Calculations on the (100) surface of SrTcO3 (C2/m) (6.1 Å film) with HISS yield an ionization potential (IP) of 4.36 eV.